DFT results

Crystal & Space group & System & Functional & Work function [eV] \\
\hline
La$_5$GaSe$_4$ & I4/m & (100) face, slab thickness = 4.8 Å & hybrid DFT (HSE06) & 2.64 \\
AuGa & Pnma & (110) face, slab thickness = 4.7 Å & DFT-PBEsol & 4.56 \\
CoPS & P21/c & (001) surface, 13.3 Å film & DFT-PBEsol & 4.93 \\
TaNi$_3$ & R-3m & (0001) face, slab thickness = 6.4 Å & hybrid DFT (HSE06) & 4.97 \\